Calculations on the band of the O-H stretch of OH bonded to B (one mode per cell) at the reacting site before the step B-O-H* + Hf(NMe2)4 → B-O-Hf(NMe2)3* + HNMe2 (earlier: BCl3 binds at O-H and loses Cl as HCl, then H2O replaces the grafted group's Cl with OH, releasing HCl (twice)) on Q³ α-cristobalite SiO₂(101) surface (4.9 SiOH nm⁻²) (cell covering 1.6 square nanometres) with DFT-PBEsol (remark: such values missed their lab check in r2SCAN+rVV10) yield a harmonic vibrational wavenumber ν̃ of 3706 cm⁻¹.